1. Be1 Ca1 Rh1 Si2 in P4/nmm, No. 129: PBE formation energy from the elements -0.54 eV/atom
2. NaBiTe2 in R-3m: r²SCAN+rVV10 formation energy from the elements -0.65 eV/atom
3. Na2 Nb4 O11 in Cmm2, No. 35: r2SCAN formation energy from the elements -2.79 eV/atom
4. ilmenite NaSbO₃: r²SCAN+rVV10 formation energy from the elements -1.84 eV/atom
5. tetragonal TlInTe₂ in I4/mcm, No. 140: r2SCAN formation energy from the elements -0.49 eV/atom
6. Mg5 Pt1 Y1 in P4/mmm, No. 123: PBEsol formation energy from the elements -0.32 eV/atom
7. Re2 Si2 Th1 in Imma, No. 74: r2SCAN formation energy from the elements -0.61 eV/atom
8. Ag1 Mg1 Y1 in P-62m, No. 189: r2SCAN formation energy from the elements -0.28 eV/atom
9. C1 O3 Ra1 in R3m, No. 160: r2SCAN formation energy from the elements -2.37 eV/atom
10. Cl1 F1 Sn1 in Pnma, No. 62: r²SCAN+rVV10 formation energy from the elements -1.83 eV/atom
11. B4 Co4 Gd1 in P4₂/nmc, No. 137: r2SCAN formation energy from the elements -0.40 eV/atom
12. NaLiNb2N4 in R-3m: r2SCAN formation energy from the elements -1.04 eV/atom
13. Pb1 Se2 Tl2 in P-3m1, No. 164: r²SCAN+rVV10 formation energy from the elements -0.51 eV/atom
14. MgAs2O4 in P21/c: r2SCAN formation energy from the elements -1.78 eV/atom
15. Ba1 Cl6 La1 Na1 in P3, No. 143: r2SCAN formation energy from the elements -2.69 eV/atom
16. Cu2 Ir1 Pt4 Rh2 in C2/m, No. 12: r²SCAN+rVV10 formation energy from the elements -0.04 eV/atom
17. In1 Se2 Y1 in R-3m, No. 166: r2SCAN formation energy from the elements -1.51 eV/atom
18. K3Tl3As2 in Cmmm: r2SCAN formation energy from the elements -0.25 eV/atom
19. GeH2·NH3·H2O in P21: r²SCAN+rVV10 formation energy from the elements -0.43 eV/atom
20. ThWB4 in Cmmm: r2SCAN formation energy from the elements -0.56 eV/atom
21. Ni1 Pt2 Sn3 Zn3 in I-4m2, No. 119: r2SCAN formation energy from the elements -0.38 eV/atom
22. B4 K1 Mg4 Na3 O12 in R3, No. 146: r2SCAN formation energy from the elements -2.60 eV/atom
23. ThCl in P4/nmm: r2SCAN formation energy from the elements -1.31 eV/atom
24. LuPt2Si in Pnma: r2SCAN formation energy from the elements -1.24 eV/atom
25. ScF2 in P-3m1: r²SCAN+rVV10 formation energy from the elements -3.44 eV/atom
26. Li2 Sn1 Y1 in Fm-3m, No. 225: r2SCAN formation energy from the elements -0.46 eV/atom
27. Ca2 Pt1 Zn1 in Fm-3m, No. 225: r2SCAN formation energy from the elements -0.58 eV/atom
28. Co1 K1 Ni2 O6 in C2/m, No. 12: r²SCAN+U formation energy from the elements -1.16 eV/atom
29. Au2 Br4 Li1 in P-42m, No. 111: rev-vdW-DF2 formation energy from the elements -0.43 eV/atom
30. Co1 Li1 P1 in P4/nmm, No. 129: PBE formation energy from the elements -0.68 eV/atom
31. CaPd2Al2 in I4/mmm: PBEsol formation energy from the elements -0.75 eV/atom
32. Cd1 F1 H1 O1 in Pmn2₁, No. 31: r2SCAN formation energy from the elements -1.69 eV/atom